formula  system  method  remark  result
fluorinated monoclinic HfO2(-111), with 18.3 F per nm²  O atom (bonded to H and C; donating an H bond to F) of intact adsorbed acetic acid, coverage 0.76 per nm²  r2SCAN+rVV10  the surface is metastable, as it has a lower form; a bond of the surface opens  bond length O-H 1.00 Å; bond length O-C 1.30 Å; hydrogen-bond length from H to its acceptor (donated to F) 1.60 Å; height above the adsorbate-free surface's top heavy atom 1.5 Å
junction between (0001)-oriented hcp Os and (111)-oriented fcc Rh  listed from the bottom up, strained by up to 0.9%, close-packed rows parallel  PBEsol+SOC + Landauer transport  the same calculation in r2SCAN missed its lab check; an idealized interface  specific resistance 0.465 fΩ m²; mean electron reflection probability (incident from the lower Os) 32.6 %; mean electron reflection probability (incident from the upper Rh) 55.6 %; Landauer conductance per area 0.9468 ×10¹⁵ S/m²